single Zn adatom on a free-standing pristine 1T-TiS₂ monolayer, activated state for permeation through the membrane; r2SCAN+rVV10; perpendicular distance from the mid-plane of the sheet: 0.00 angstrom; Bader charge of Zn: 0.74 e; shortest Zn–S interatomic distance: 2.21 angstrom; shortest Zn–Ti interatomic distance: 2.48 angstrom; sheet distortion energy (E_dist): 3.51 eV
one Al atom on free-standing monolayer h-BN with a four-atom hole (one B and its three neighbours), at the transition state for passing through; r2SCAN+rVV10; perpendicular distance from the mid-plane of the sheet: 0.26 angstrom; Bader charge of Al: 1.58 e; Hirshfeld spin population of Al, N↑ − N↓: 0.17 μ_B; total spin moment M_tot: 1 μ_B; shortest Al–B interatomic distance: 2.29 angstrom; sheet distortion energy (E_dist): 2.81 eV
one scandium atom on an unsupported, defect-free monolayer of 1H-MoTe₂, at its landing site; r2SCAN+rVV10 (remark: this method missed its lab check); perpendicular distance from the mid-plane of the sheet: 3.66 angstrom
isolated Ir atom on suspended defect-free single-layer 2H-MoS₂, strained 2% biaxially in tension, at its landing site; r2SCAN+rVV10 (remark: this method missed its lab check); perpendicular distance from the mid-plane of the sheet: 2.62 angstrom